Simulation summary

* otherwise clean silicon(001)-2×1, strained by +3.0% in-plane, reaction BH2* → BH* + H* (decomposition of an adsorbed fragment; the group's H moves to a surface Si atom that is three or more bonds from its site, and its B atom bonds to a surface Si atom that is two bonds from its site) at the two atoms of one dimer (Si-BH2 and Si-H), 2.51 nm² cell: transition-state theory on r2SCAN+rVV10 (remark: this method missed its lab check on barriers; a bare dimer is flat rather than buckled in some state; a spin crossing wasn't calculated; on this stretched face a flat dimer may be lower; the surface rearranged as it relaxed) log10 of k in 1/s for the activated step at a temperature of 400 °C -0.1, log10 of k in 1/s for the activated step at a temperature of 600 °C 3.0, log10 of k in 1/s for the activated step at a temperature of 800 °C 4.9, log10 of k in 1/s for the activated step at a temperature of 1000 °C 6.3
* Si0.5Ge0.5(100)-(2×1), with one Cl on each dimer atom, etch step (*Si)SiCl3 + *Ge-Cl → *Si-*Ge + SiCl4(g), where the two that stay were already bonded before the step (SiCl4 leaving, with a neighbour's Cl; once the site has reacted with 2 HCl), 1.22 nm² cell: transition-state theory on HSE06-D3(BJ)//r2SCAN+rVV10 with a ωB97M-V cluster correction (remark: r2SCAN+rVV10 missed its lab check on barriers; includes the strain of a crowded layer; one random arrangement of the alloy) log10 of the rate constant of the barrier-crossing step at 25 °C, with k in s⁻¹ -10.7, log10 of the rate constant of the barrier-crossing step at 250 °C, with k in s⁻¹ -0.4, log10 of the rate constant of the barrier-crossing step at 600 °C, with k in s⁻¹ 5.1